First-principles data

Task: estimate the rVV10 result for an isolated sheet of GeBiSbTe4 (R3m, #160) (2L).
Answer: energy of cleavage 0.48 J/m²

Q: What does HSE06@PBE give for a (010)-oriented Ga3AlPAs3 surface (Cm, #8) (slab thickness = 4.0 Å)?
A: The CBM depth below vacuum is 3.40 eV.

Task: estimate the PW91 result for LiAl3 (I4/mmm, #139).
Answer: DOS near EF (about ±0.2 eV) 0.331 states/eV per atom and Fermi-surface average of vF 11.09 10⁵ m/s

Q: What does Stillinger-Weber (force field) give for Cd4Te3S (P-43m)?
A: The highest Γ-point phonon frequency of the simulation cell is 330.5 cm⁻¹.

Task: estimate the DFT-PBE result for the V_{Ca} (q = 0) defect (next to 6 Cl) in a sheet of CaFCl (cell size N_atoms = 36).
Answer: vertical height h between the lowest and highest atoms 11.19 Å, average outward displacement of the defect's nearest neighbors 0.163 Å and maximum atomic displacement in the host lattice 0.711 Å

Task: estimate the hybrid DFT (HSE06) result for a (11-20)-oriented Al2NP surface (R3m, #160) (slab thickness = 3.5 Å).
Answer: computed min. direct gap 3.732 eV

Task: estimate the PET-OMat-S (machine-learned potential) result for TaVN2 (P-6, #174).
Answer: atomic volume 10.4 Å³ per atom

Task: estimate the SevenNet-0 (machine-learned potential) result for Rb2LiInCl6 (R-3m, #166).
Answer: formation energy -1.71 eV per atom

Q: What does HSE06@PBE give for LaAgZnAs2 (P3m1, #156)?
A: The computed min. direct gap is 0.673 eV.

Task: estimate the DFT-PBE result for a film, in (111) orientation, of CoSi2 (around 12 Å in thickness).
Answer: DOS near EF (about ±0.2 eV) 0.535 states/eV per atom

Task: estimate the DFT-PBE result for Ba4Sn2TiRuO12 (I4/mmm).
Answer: computed VBM–CBM gap 0.00 eV

Task: estimate the DFT-PBEsol result for a (100)-oriented Pb3S2Se surface (C2/m, #12) (slab thickness = 19.3 Å) (remark: doubtful: it includes the strain energy of another functional's geometry).
Answer: surface energy σ 0.52 J/m²

Task: estimate the DFT-PBEsol result for a (110)-oriented GaAs surface (slab thickness = 10.0 Å).
Answer: mean distance to the closest neighbouring atom 2.450 Å, geometric slab thickness excluding atomic radii 8.520 Å and shortest nearest-neighbor distance 2.432 Å

Task: estimate the HSE06@PBE result for a (11-20)-oriented Al2CO surface (P-6m2, #187) (slab thickness = 8.7 Å).
Answer: CBM depth below vacuum 2.54 eV

Q: What does DFT (r2SCAN) give for Ru substituting for Co in CoSb3 (Im-3) (1 in 8)?
A: The a is 9.092 Å, the average distance from the dopant site to its 6 nearest neighbors is 2.591 Å and the change in average atomic volume is 1.333 %.

Task: estimate the DFT (r2SCAN) result for the Cl_{O} defect (site 3 of 3) in KLaTi2O6 (P4/mmm, #123) (x_Cl = 8.33%) (remark: doubtful: the moment doesn't fit the electron count, so bands are partly filled on this k-mesh).
Answer: total magnetic moment per cell 0.751 μB and highest spin moment of any atom 0.202 μB